Computed values

amorphous Si2N2O terminated with 1.7 NH2, 3.4 OH and 3.4 NH groups per nm², etch step (*NH)2(*O)SiF + HF(g) + NH3(g) → (*NH)(*O)SiF2 + *NH2 + NH3(g) (HF breaking the Si-N back bond, with NH3 as the proton's relay), site: Si, initial bonds (Å): F 1.59, O 1.64, N 1.69, N 1.71, bond broken: 1.71 Å, cell area: 1.18 nm²; r2SCAN+rVV10 (remark: its edge-sharing tetrahedra may be unusually reactive; one patch of a glass that a learned potential made; one site of one small amorphous model; the surface is metastable, as it has a lower form); newly formed Si–F bond distance in the product state: 1.58 Å; newly formed N–H bond distance in the product state: 1.01 Å